When Fe7Ir in Im-3m is calculated with the RPA on formation and cohesion (on r2SCAN's orbitals), the RPA atomization energy per atom is 4.74 eV per atom and the formation energy in the random phase approximation is -0.14 eV per atom. When the (0001) surface plane of rucklidgeite (Bi₂PbTe₄) is calculated with r2SCAN+rVV10, the γ_surf is 0.1 J m-2. We ran r²SCAN on LiSiB in F4̄3m, cubic and found that its incompressibility is 121 GPa. We ran r²SCAN on the (11-1) surface of HfGe2O6 in C2/c and found that its γ_surf is 0.9 J m-2.